DFT results

With ωB97M-V/SMD//B3LYP-D4 with no outer waters, we obtain for the aqueous conversion of [Y(C6H5O2)(H2O)6]²⁺ (dodecahedral, singlet, ligand bound by 1 phenolic O and 1 phenolic OH, protonated at coordinated phenolic O) to [Y(C6H5O2)(H2O)5]²⁺ (capped trigonal prismatic, singlet, ligand bound by 1 phenolic O and 1 phenolic OH, protonated at coordinated phenolic O) (balanced by liquid water; ligand, in any protonation state: catecholate) (remark: not checked against measurements) a standard Gibbs free energy change at 25 °C of 6.6 kJ/mol.
With PBEsol at r2SCAN's lattice, we obtain for P on C's site next to vanadium (V, which isn't a vacancy) on Si's site in 4H-SiC (P63mc) (4H polytype, charge +1, Cs but nearly C3v symmetry) a ⟨d(P–Si)⟩ over 3 Si neighbors of the defect P of 2.176 Å.
Calculations on Nb on Hf's site next to a vacancy of O in monoclinic HfO2 (P21/c) (charge +2, spin 1/2, on the O site with 3 Hf at a mean 2.08 Å, about C1 symmetry, nucleus: O with 1 Nb at 2.07 Å and 3 Hf at 2.17 to 2.36 Å, 2.07 Å from the atom with the most spin) with HSE yield an isotropic hyperfine parameter a for ¹⁷O of -3.82 MHz, an axial component of the ¹⁷O hyperfine tensor, (A∥ − A_iso)/2 of -6.49 MHz, a nuclear quadrupole coupling constant of ¹⁷O of -1.55 MHz, an asymmetry of the EFG tensor of 0.53, a ∫(ρ↑ − ρ↓) dV over the atom's Voronoi cell of 0.068 electrons and a site-projected net spin of p character (PAW sphere) of 0.019 electrons.
With r2SCAN+rVV10, we obtain for the reaction O-H* + ZrCp(NMe2)3 → O-Zr(C5H5)(NMe2)2* + HNMe2 (first ligand exchange) on hydroxylated (001) surface of anatase TiO2, bearing 4.7 terminal OH groups per square nanometre (in-plane supercell area 1.28 nm²) (remark: not checked against measurements; a more strongly bound state lies off this path; an electron probably moves on adsorption; charge probably enters the slab's conduction band, so it's sensitive to the k-mesh and method; the surface has already gained unpaired spins) a ΔE_ads before reaction (negative if bound) of -0.77 eV.